First-principles data

We ran DFT-r2SCAN on IrRhNi2Al4 in P4/mmm and found that its heat of formation is -0.9 eV atom⁻¹. We ran r²SCAN+D3(BJ) on Sc4CS3 in I4/mmm (remark: doubtful: it includes the strain energy of another functional's geometry) and found that its heat of formation is -1.9 eV atom⁻¹. When Y3NiZn2Al3 in P-62m is calculated with DFT-PBEsol, the heat of formation is -0.6 eV atom⁻¹. When SrPt2InSb in P2_1/m is calculated with r²SCAN+SOC, the heat of formation is -0.8 eV atom⁻¹.